Calculated properties

[DFT-r2SCAN] NaAlPO4F (space group C2/c), neutral Al-on-P antisite, 48-atom cell: net spin magnetic moment per cell = 2 μB, largest local spin magnetic moment μ_spin = 0.421 μB
[DFT-PBEsol] Ag2ZnSiS4 (space group Pc), In_{Zn} center, site fraction 1/4 (remark: doubtful: the moment doesn't fit the electron count, so bands are partly filled on this k-mesh): net spin magnetic moment per cell = 0.792 μB, largest local spin magnetic moment μ_spin = 0.158 μB
[GAM] In6P3AsSb2 (space group Pm), As_{In}⁰ center (site 4 of 6), 24-atom supercell: net spin magnetic moment per cell = 0.061 μB, largest local spin magnetic moment μ_spin = 0.010 μB
[DFT-r2SCAN] half-Heusler NbCoGe, V_{Ge}⁰ center, 48-atom supercell: net spin magnetic moment per cell = 2 μB, largest local spin magnetic moment μ_spin = 0.130 μB